compound, system, method, remark, ¹⁷O quadrupolar coupling constant C_Q [MHz]
"InGaZnO4 (amorphous, low density, 4.75 g/cm³)", "O atom (bonded to 2 In and 1 Ga; 2.91 Å from the defect) at interstitial H (charge -1; as a hydroxyl; nearest metals Zn at 2.6 Å, In at 2.8 Å, In at 2.8 Å, Zn at 2.9 Å and Zn at 3.1 Å)", HSE06 on r2SCAN geometries, "such values missed their lab check; a learned potential made the glass; it may ionize in a larger cell; metals trap two of the electrons, and in HSE06 such forms are almost never as stable as charge +1", 4.48